First-principles data

Compound, System, Functional, Remark, Result
α-cristobalite SiO2(101) with 4.9 OCH3 per nm², "C atom (in CO; bonded to O, and to O and C of the surface) of reacted CO (turned into C2H3O (with CH3 from the slab, on O)), coverage 0.61 per nm²", r2SCAN+rVV10, other products may be lower, bond distance R(C–O) 1.20 angstrom; bond length between adsorbate C and surface O 1.36 angstrom; C–C bond length to the surface 1.50 angstrom; height z (z = 0 at the top heavy atom of the adsorbate-free surface) 0.0 angstrom
bare Ir(111), "C atom (in C5O5W; bonded to O and W; one of 3 alike) of the adsorbed product of the step W(CO)6 → W(CO)5* + CO*, coverage 0.98 per nm²", r2SCAN+rVV10, the product may have lower forms, bond distance R(C–O) 1.14 angstrom; bond distance R(C–W) 2.03 angstrom; height z (z = 0 at the top heavy atom of the adsorbate-free surface) 3.1 angstrom